Boltzmann equation in PET-MAD, on a structure that the potential relaxed and DFT didn't run on BiIr3S6 [P-31c], temperature: 300 finished: orientationally averaged κph at T = 300 K from the BTE with MLIP force constants = 5.25 W/(m K), lattice thermal conductivity along the most conductive direction at 300 K from the Boltzmann transport equation with a machine-learned potential = 7.04 W/(m K), min. principal κL (300 K, BTE, MLIP) = 1.66 W/(m K), lattice thermal conductivity anisotropy ratio κ_max/κ_min at 300 K (BTE, machine-learned potential) = 4.23, average lattice thermal conductivity without isotope scattering at 300 K from the Boltzmann transport equation with a machine-learned interatomic potential = 5.27 W/(m K), average phonon broadening relative to mode frequency at 300 K from the BTE with a machine-learning force field = 1.20 %
Boltzmann equation in PET-MAD, on a structure that the potential relaxed and DFT didn't run on KBeP [No. 194], temperature: 300 finished: orientationally averaged κph at T = 300 K from the BTE with MLIP force constants = 15.77 W/(m K), lattice thermal conductivity along the most conductive direction at 300 K from the Boltzmann transport equation with a machine-learned potential = 20.74 W/(m K), min. principal κL (300 K, BTE, MLIP) = 5.84 W/(m K), lattice thermal conductivity anisotropy ratio κ_max/κ_min at 300 K (BTE, machine-learned potential) = 3.55, average lattice thermal conductivity without isotope scattering at 300 K from the Boltzmann transport equation with a machine-learned interatomic potential = 16.01 W/(m K), average phonon broadening relative to mode frequency at 300 K from the BTE with a machine-learning force field = 0.70 %